Computed values

## Ni2Cu (space group Immm)
RPA@PBEsol results
remark: doubtful: it includes the strain energy of another functional's geometry
energy of formation: 0.03 eV per atom

## ZrSn₂Te₆ (space group P3̄m1, No. 164)
r²SCAN+rVV10 results
remark: doubtful: it includes the strain energy of another functional's geometry
energy of formation: -0.44 eV per atom